According to PBEsol, O on the N site (O_N) (site 2 of 2) in Al8C3N4 (R-3m) (on 1 of 12 sublattice sites) has a density of states N(E) averaged over approximately E_F ± 0.4 eV of 0.103 states/eV per atom. According to r²SCAN, Cd substituting for Al in RuCu3Al8 (Pm-3m) (1 in 32) has a density of states N(E) averaged over approximately E_F ± 0.4 eV of 0.365 states/eV per atom. At the rev-vdW-DF2 level, Ag4Al3 (R3) shows a density of states N(E) averaged over approximately E_F ± 0.4 eV of 0.307 states/eV per atom. At the LDA level, Si on the Al site (Si_Al) in SrTaIr2Al (I-4m2) (on 1 of 5 sublattice sites) shows a density of states N(E) averaged over approximately E_F ± 0.4 eV of 0.753 states/eV per atom. At the r²SCAN level, Au on the Mg site (Au_Mg) (14-fold site) in Mg3Ag4Al (I4/mmm) (x_Au = 3.7%) shows a density of states N(E) averaged over approximately E_F ± 0.4 eV of 0.218 states/eV per atom. According to r²SCAN, a neutral Bi-on-As antisite defect (Bi_As) in Sc4PAsBi2 (P2/m) (periodic cell with 32 atoms) has a density of states N(E) averaged over approximately E_F ± 0.4 eV of 0.264 states/eV per atom. At the r²SCAN level, Co on the Fe site (Co_Fe) in LaCrFeP2 (I-4m2) (on 1 of 5 sublattice sites) (remark: doubtful) shows a density of states N(E) averaged over approximately E_F ± 0.4 eV of 0.450 states/eV per atom, a spin polarization near the Fermi level of -5.82 %, a total spin moment per cell of 17.22 Bohr magnetons and a maximum spin magnetic moment on a single atom of 2.116 Bohr magnetons. According to PBEsol, In on the Sn site (In_Sn) in CaLa2CSn (P2/m) (on 1 of 6 sublattice sites) has a density of states N(E) averaged over approximately E_F ± 0.4 eV of 0.509 states/eV per atom. According to WC, Ti on the Sn site (Ti_Sn) in fluorite-type PtSn2 (Fm-3m) (on 1 of 16 sublattice sites) has a density of states N(E) averaged over approximately E_F ± 0.4 eV of 0.393 states/eV per atom. At the r2SCAN+SOC level, Ir7Zn (Fm-3m) (remark: doubtful) shows a density of states N(E) averaged over approximately E_F ± 0.4 eV of 0.804 states/eV per atom. At the AM05 level, a neutral Zn vacancy (V_Zn) (site 3 of 4) in HfTi3Zn8 (P3m1) (periodic cell with 36 atoms) shows a density of states N(E) averaged over approximately E_F ± 0.4 eV of 0.870 states/eV per atom, a spin polarization near the Fermi level of -1.59 %, a total spin moment per cell of 11.4 Bohr magnetons and a maximum spin magnetic moment on a single atom of 1.069 Bohr magnetons. According to GAM, In on the Si site (In_Si) (13-fold site) in Zr5Si4 (P6_3/mcm) (on 1 of 16 sublattice sites) has a density of states N(E) averaged over approximately E_F ± 0.4 eV of 0.567 states/eV per atom. According to PBEsol, a neutral Xe interstitial (Xe_i) in La5Pb3Se (P6_3/mcm) (periodic cell with 36 atoms) has a density of states N(E) averaged over approximately E_F ± 0.4 eV of 0.763 states/eV per atom. At the r2SCAN+rVV10 level, a neutral H interstitial (H_i) in La6SiP2Se3 (C2/m) (periodic cell with 36 atoms) shows a density of states N(E) averaged over approximately E_F ± 0.4 eV of 0.341 states/eV per atom. According to r2SCAN+rVV10, Ga on the Ge site (Ga_Ge) in ScRu2Ge2 (I4/mmm) (x_Ga = 25%) has a density of states N(E) averaged over approximately E_F ± 0.4 eV of 0.529 states/eV per atom. According to r²SCAN, Ir substituting for Co (site 1 of 2) in BaCoO3 (R-3m) (1 in 6) (remark: doubtful: the run may have ended in a false, metastable or unconverged electronic or spin state) has a density of states N(E) averaged over approximately E_F ± 0.4 eV of 0.347 states/eV per atom, a spin polarization near the Fermi level of -86.98 %, a total spin moment per cell of 14 Bohr magnetons and a maximum spin magnetic moment on a single atom of 2.916 Bohr magnetons. At the r²SCAN level, a neutral Co-on-Ta antisite defect (Co_Ta) in TaCoSi (Pnma) (periodic cell with 24 atoms) shows a density of states N(E) averaged over approximately E_F ± 0.4 eV of 0.485 states/eV per atom, a spin polarization near the Fermi level of 3.43 %, a total spin moment per cell of 3.308 Bohr magnetons and a maximum spin magnetic moment on a single atom of 1.686 Bohr magnetons. At the HISS level, La on the Y site (La_Y) in Mg2YGe2 (I4/mmm) (on 1 of 5 sublattice sites) shows a density of states N(E) averaged over approximately E_F ± 0.4 eV of 0.346 states/eV per atom. According to HSE06, Mn on the Ir site (Mn_Ir) in BaIrNiSi2 (I-4m2) (on 1 of 5 sublattice sites) has a density of states N(E) averaged over approximately E_F ± 0.4 eV of 0.309 states/eV per atom. At the r²SCAN level, Bi on the Cu site (Bi_Cu) in CuCr2Se4 (I4_1/amd) (on 1 of 4 sublattice sites) shows a density of states N(E) averaged over approximately E_F ± 0.4 eV of 0.259 states/eV per atom, a spin polarization near the Fermi level of 57.93 %, a total spin moment per cell of 22.08 Bohr magnetons and a maximum spin magnetic moment on a single atom of 3.095 Bohr magnetons. According to MVS, a neutral Al interstitial (Al_i) in LaIr2Al3 (P6/mmm) (periodic cell with 36 atoms) has a density of states N(E) averaged over approximately E_F ± 0.4 eV of 0.452 states/eV per atom. According to PBEsol, Al on the B site (Al_B) in Sc2Rh4Pt2B (I4/mmm) (on 1 of 4 sublattice sites) has a density of states N(E) averaged over approximately E_F ± 0.4 eV of 0.665 states/eV per atom. At the optPBE-vdW level, Sn substituting for Ta in TaNb2Ge6 (C222) (1 in 4) shows a density of states N(E) averaged over approximately E_F ± 0.4 eV of 0.392 states/eV per atom. According to rev-vdW-DF2, Te on the As site (Te_As) (site 2 of 2) in B3N2As (P3m1) (on 1 of 8 sublattice sites) (remark: doubtful) has a density of states N(E) averaged over approximately E_F ± 0.4 eV of 0.163 states/eV per atom. At the GAM level, Pd on the Cu site (Pd_Cu) in Zr4CuAs (P4/mcc) (on 1 of 4 sublattice sites) shows a density of states N(E) averaged over approximately E_F ± 0.4 eV of 0.894 states/eV per atom. At the HSE06 level, a neutral C interstitial (C_i) in Sr3MgY3S8 (R-3m) (periodic cell with 30 atoms) shows a density of states N(E) averaged over approximately E_F ± 0.4 eV of 0.084 states/eV per atom. At the PBEsol level, EuPtGe (P2_13) shows a density of states N(E) averaged over approximately E_F ± 0.4 eV of 2.675 states/eV per atom, a spin polarization near the Fermi level of 89.65 % and a maximum spin magnetic moment on a single atom of 6.769 Bohr magnetons. According to r²SCAN, a neutral B vacancy (V_B) in LaIr4B4 (P4_2/n) (periodic cell with 36 atoms) has a density of states N(E) averaged over approximately E_F ± 0.4 eV of 0.351 states/eV per atom. At the r²SCAN level, Fe6In2SnPb3 (Imm2) (remark: not the ground state) shows a density of states N(E) averaged over approximately E_F ± 0.4 eV of 0.551 states/eV per atom, a spin polarization near the Fermi level of -28.21 %, a modulus of rigidity (Hill average) of 41.78 GPa, a VRH-averaged elastic modulus E of 105.0 GPa, a maximum spin magnetic moment on a single atom of 2.737 Bohr magnetons and an alloy formation enthalpy from the P6/mmm parent compounds Fe3InSn2 and Fe3InPb2 of 6.31 meV atom⁻¹. According to PBEsol, Cu2GaAl3 (P-4m2) (remark: doubtful) has a density of states N(E) averaged over approximately E_F ± 0.4 eV of 0.309 states/eV per atom. At the r2SCAN+D3(BJ) level, V4C2Si (Cmcm) shows a density of states N(E) averaged over approximately E_F ± 0.4 eV of 0.548 states/eV per atom. According to mBEEF, Pb on the Si site (Pb_Si) in BaScSi (P4/nmm) (on 1 of 8 sublattice sites) has a density of states N(E) averaged over approximately E_F ± 0.4 eV of 0.793 states/eV per atom.